{"compound": "pristine W(110)", "system": "bis(ethylcyclopentadienyl)ruthenium adsorbed on a full inhibitor layer of butanal (bound by butanal → C4H7O* + ½ H2; 4.0 per nm²), less one molecule per cell,, 1.48 nm² supercell", "method": "r²SCAN+rVV10", "d(H_ads–W_surf), shortest [Å]": 2.86, "precursor Ru height above the top non-hydrogen atom of the undisturbed layer [Å]": 0.8, "net QTAIM (Bader) charge of the adsorbed species [e]": 0.01}